* AuInSn [F-43m], (110) facet, 4.7 Å film: HSE06 (remark: doubtful) density of states N(E) averaged over approximately EF ± 0.2 eV 0.477 states/eV per atom
* HfRhPtIn [I-4m2], (100) facet, 8.4 Å film: r2SCAN density of states N(E) averaged over approximately EF ± 0.2 eV 0.567 states/eV per atom
* Mg2Y3Sc, (101)-cut slab, about 14 Å thick ({301} on the underlying tetragonal axes): PBEsol density of states N(E) averaged over approximately EF ± 0.2 eV 1.530 states/eV per atom
* NiTe [R3m]: r²SCAN+D3(BJ) density of states N(E) averaged over approximately EF ± 0.2 eV 0.644 states/eV per atom, avg. Fermi velocity vF 5.083 10⁵ m/s
* TiNi2Al5 [I4/mmm], (100) facet, 9.8 Å film: PBEsol density of states N(E) averaged over approximately EF ± 0.2 eV 0.481 states/eV per atom
* LaIrPtSi2 [P4/nmm], (100) facet, 8.4 Å film: mBEEF density of states N(E) averaged over approximately EF ± 0.2 eV 0.576 states/eV per atom
* Sr2IrCuO6 [I4/m], (100) surface, 5.3 Å film: LDA (remark: not the ground state) density of states N(E) averaged over approximately EF ± 0.2 eV 0.506 states/eV per atom, maximum spin magnetic moment on a single atom 0.000 Bohr magnetons
* Sc3Pt2, (10-10)-cut slab, about 12 Å thick, with Ni for the outermost Pt: r2SCAN density of states N(E) averaged over approximately EF ± 0.2 eV 0.800 states/eV per atom
* TiSi [Cmcm]: LDA density of states N(E) averaged over approximately EF ± 0.2 eV 0.392 states/eV per atom, avg. Fermi velocity vF 3.232 10⁵ m/s
* TiRu3Al2 [P4/mmm], (110) surface, 8.5 Å film: GAM density of states N(E) averaged over approximately EF ± 0.2 eV 0.759 states/eV per atom
* Hf4Zr3Ti [Pmn21], (010) surface, 12.6 Å film: HSE06 (remark: doubtful) density of states N(E) averaged over approximately EF ± 0.2 eV 0.437 states/eV per atom
* AuSnAs, (11-20)-cut slab, about 8 Å thick (on the ordered crystal's own axes): PBEsol density of states N(E) averaged over approximately EF ± 0.2 eV 0.458 states/eV per atom
* Zr3Ir2PdAl3 [P-62m], (10-10) facet, 18.5 Å film: optB88-vdW density of states N(E) averaged over approximately EF ± 0.2 eV 0.620 states/eV per atom
* Pd2NiTe4 [C2/m], (001) facet, 11.6 Å film: HSE06 density of states N(E) averaged over approximately EF ± 0.2 eV 0.482 states/eV per atom
* Ru2Ni [Cmcm]: HSE06 density of states N(E) averaged over approximately EF ± 0.2 eV 0.841 states/eV per atom
* In4GaTe3Se2 [R-3m]: PBEsol (remark: doubtful) density of states N(E) averaged over approximately EF ± 0.2 eV 0.460 states/eV per atom
* MgY2Ga2 [P4/mbm]: HSE06 density of states N(E) averaged over approximately EF ± 0.2 eV 0.527 states/eV per atom
* MgHfZrZn [P4mm], (110) surface, 8.7 Å film: r²SCAN+SOC density of states N(E) averaged over approximately EF ± 0.2 eV 0.832 states/eV per atom
* PdAuAgCu [P4mm], (110) facet, 6.1 Å film: PBEsol (remark: doubtful) density of states N(E) averaged over approximately EF ± 0.2 eV 0.342 states/eV per atom
* SnGe3 [I-42d]: LDA density of states N(E) averaged over approximately EF ± 0.2 eV 0.036 states/eV per atom
* ScTeSe4 [C2/m], 2D form, 2 layers: rVV10 density of states N(E) averaged over approximately EF ± 0.2 eV 0.480 states/eV per atom
* TaPd [P4/nmm], (100) facet, 4.9 Å film: r2SCAN density of states N(E) averaged over approximately EF ± 0.2 eV 0.883 states/eV per atom
* PdIn2 [Fm-3m]: r²SCAN+D3(BJ) density of states N(E) averaged over approximately EF ± 0.2 eV 0.354 states/eV per atom, avg. Fermi velocity vF 12.44 10⁵ m/s
* HfTiSi [P4/nmm], (101) facet, 9.9 Å film: HSEsol+SOC density of states N(E) averaged over approximately EF ± 0.2 eV 0.700 states/eV per atom